First-principles data

When H2 adsorbed on amorphous SiO2 with 4.1 OH per nm², carrying the product of O-H* + MoOF4 → O-MoOF3* + HF (1.45 nm² cell) is calculated with transition-state theory on r2SCAN+rVV10 (remark: not checked against measurements; one patch of a glass that a learned potential made; the slab has a lower form), the Arrhenius parameter E$_a$ of molecular desorption at 250 °C is 0.00 eV, the log₁₀ of the Arrhenius prefactor for desorption of the intact molecule, in s⁻¹, at 250 °C is 12.2, the log10 of the molecular desorption rate constant in s⁻¹ at 150 °C is 12.2, the log10 of the molecular desorption rate constant in s⁻¹ at 250 °C is 12.2, the log10 of the molecular desorption rate constant in s⁻¹ at 350 °C is 12.2 and the log10 of the molecular desorption rate constant in s⁻¹ at 450 °C is 12.2. We ran r²SCAN on the (305)[010] symmetric tilt grain boundary in C11b WSi2 (remark: not checked against measurements; a lower structure may exist) and found that its ideal work of separation referenced to relaxed pristine surfaces is 3.52 J/m2. When an isolated neutral Ga–Sr atom pair (most stable electronic state found within the spin-unrestricted approach) is calculated with scalar-relativistic r2SCAN, the number of spin-up minus spin-down electrons with the atoms 0.6 Å apart is 3, the number of spin-up minus spin-down electrons with the atoms 0.7 Å apart is 3, the number of spin-up minus spin-down electrons with the atoms 0.8 Å apart is 3, the number of spin-up minus spin-down electrons with the atoms 0.9 Å apart is 1, the number of spin-up minus spin-down electrons with the atoms 1 Å apart is 1 and the number of spin-up minus spin-down electrons with the atoms 1.1 Å apart is 1. When the reaction CH2C* → CHC* + H* on Ru/Si-terminated CsCl-type RuSi(110) is calculated with harmonic transition-state theory on r2SCAN+rVV10//rev-vdW-DF2 (remark: the same calculation in rev-vdW-DF2 missed its lab check on barriers), the log10 of the forward rate constant in s⁻¹ at 200 °C is -0.5, the log10 of the forward rate constant in s⁻¹ at 300 °C is 2.0, the log10 of the forward rate constant in s⁻¹ at 400 °C is 3.7 and the lg(k$_{rev}$/s⁻¹) at 300 °C, site-normalised, unit coverages is 7.3. We ran PBEsol (partly with r2SCAN force constants) + T-matrix and Boltzmann transport on a vacant O lattice site in wurtzite beryllium oxide (direction-averaged value for charge-neutral defects) (remark: the same calculation in r2SCAN missed its lab check; a lower structure may have been missed; this charge state may not be the stable one) and found that its κ$_{lat}$(300 K) at a defect concentration of 1×10¹⁷ cm⁻³ is 371 W/mK, its κ$_L$ at 300 K with 1 × 10¹⁸ defects/cm³ is 369 W/mK, its lattice heat conductivity for 1 × 10¹⁹ defects per cubic centimeter at 300 K is 348 W/mK, its phonon thermal conductivity at 300 K and a defect density of 1 × 10²⁰ cm⁻³ is 243 W/mK and its lattice thermal conductivity (LTC) with 1 × 10^21 defects/cm^3 at T = 300 K is 105 W/mK. We ran HSE06 on a regular Si-Si bond with added N near the interface of nitrided SiO2 on Si(001) (1.2 angstroms inside the silicon from interface 1) (remark: one site in one model; not checked against measurements) and found that its E(products) − E(reactants) for passivation by atom exchange with molecular N$_2$, with ε$_F$ at silicon midgap is -0.17 eV and its passivation energy with NH$_3$, releasing 3/2 H$_2$ (negative if exothermic, Fermi level at Si midgap) is 0.94 eV. We ran PBEsol on HSE06 geometries on Cu incorporated on the Zr sublattice (CuZr) in monoclinic zirconia (P2$_1$/c, monoclinic) (charge 0, spin 1/2, about C1 symmetry, nucleus: Cu with 4 O at 1.81 to 1.89 Å, part of the defect, 3.07 Å from the atom with the most spin) (remark: transition-metal guests' couplings missed their lab check) and found that its ⁶³Cu isotropic hyperfine constant is -0.32 MHz and its ⁶³Cu anisotropic hyperfine constant b (A∥ = a + 2b) is 2.25 MHz. When the etch reaction MnCl2(s) + CO(g) → MnCl2(CO)(g) of bulk MnCl2 (R-3m) is calculated with HSE06-D3(BJ)//r2SCAN+rVV10 (remark: only r2SCAN+rVV10 has a lab check's verdict), the overall reaction energy, normalised to the number of atoms removed is 2.07 eV. When YMgAl (P-62m) (r2SCAN structure) is calculated with r2SCAN + Boltzmann transport with a constant mean free path (remark: this method missed its lab check; the mean Hall coefficient's sign depends on the scattering that is assumed; so anisotropic that a polycrystal's value can lie far from the mean), the initial slope dρ_H/dB of the ordinary Hall resistivity for B ∥ a at 295 K (negative if electron-like) is -37.8 ×10⁻¹⁰ m³/C, the low-field ordinary R$_H$ (295 K, H ∥ c) is -6.82 ×10⁻¹⁰ m³/C and the direction-averaged ordinary low-field Hall coefficient R$_H$ at 295 K (negative for electrons) is -27.5 ×10⁻¹⁰ m³/C. When an In atom (bonded to 5 O; 2.24 Å from the defect) at an O vacancy (charge +2; the missing O was bonded to 1 In, 1 Ga and 1 Zn; nearest metals In at 2.2 Å, Zn at 2.7 Å, Ga at 2.8 Å, Zn at 3.0 Å and Zn at 3.2 Å) in amorphous InGaZnO4 of low density (5.24 g/cm³) is calculated with HSE06 on r2SCAN geometries (remark: such values missed their lab check, which had only other elements; a learned potential made the glass), the ¹¹⁵In nuclear quadrupole coupling constant (C_Q) is 349 MHz. We ran rev-vdW-DF2 on MoCp adsorbed on Mo(110) precovered with 10.7 O per nm² (simulation cell of 1.12 nm² in the surface plane) (remark: this method missed its lab check on clean surfaces; the layer has a lower arrangement that the search missed; it binds differently on the clean surface) and found that its ΔE$_{ads}$ relative to the clean surface (positive = weaker adsorption) is 0.17 eV. We ran RPBE on a 6-atom Al cluster on Ru(0001), with a full layer of H in fcc hollows (lowest form found, unreacted with the surface) (remark: the same calculation in r2SCAN+rVV10 missed its lab check; a larger cell may hold a lower, longer shape; rests on an intact structure that is metastable against reacting with the surface) and found that its average adatom–adatom binding energy per atom of the cluster, isolated-adatom reference (positive = attractive) is 0.52 eV, its reaction energy for cluster(N) → cluster(N−1) + isolated adatom, all adsorbed is 0.67 eV, its E$_f$/atom, referenced to the bulk metal is 0.30 eV, its per-atom atomization energy of the supported cluster, to free atoms and the bare surface is 2.86 eV, its fragmentation energy into adsorbed clusters of 4 and 2 atoms is 0.56 eV and its fragmentation energy into adsorbed clusters of 3 and 3 atoms is 0.40 eV. We ran r2SCAN+rVV10 on a short-circuited Mo(110)/Hf$_{0.5}$Zr$_{0.5}$O$_2$(001)/Mo(110) capacitor with a polar Pca2_1 film (8 cation planes thick, ordered alloy, bcc Mo strained to fit the film, abrupt single-domain model, polarization counted from cubic fluorite, with 1 O removed for each outermost cation at its top interface, polarized away from the top interface) (remark: not checked against measurements) and found that its out-of-plane internal field E$_{int}$ in the film (positive if parallel to the polarization) is 0.9 MV/cm. We ran RPBE + defect scattering theory on YSi (Cmcm) (remark: not checked against measurements; this defect holds the excess only above a site fraction of about 3e-10 at 400 °C) and found that its residual resistivity per at.% excess Si (dilute limit, off-center Si on the Y site as the compensating defect) is 47.1 micro-ohm cm. We ran r2SCAN+rVV10 on monolayer 2H-WSe$_2$:V (free-standing), V on the W site with an adjacent vacancy of Se (remark: such values missed their lab check) and found that its (-/2-) thermodynamic transition level above the valence band edge is 2.19 eV, its (-/2-) thermodynamic transition level below the conduction band edge is -0.48 eV and its position of the -1/-2 defect transition level relative to E$_{vac}$ is -3.16 eV. When Hf$_{0.5}$Zr$_{0.5}$O$_2$ (polar orthorhombic Pca2₁) doped with Ca on 3.12% of the cation sublattice and charge-balanced by vacancies on 1.56% of O sites ((001) layer biaxially strained by +2%, one Zr$_{16}$Hf$_{15}$CaO$_{63}$ quasirandom cell, no configurational averaging) is calculated with r2SCAN+rVV10 (remark: not checked against measurements), the cell parameter a is 5.358 Å, the b-axis lattice parameter is 5.146 Å and the lattice parameter c is 5.025 Å.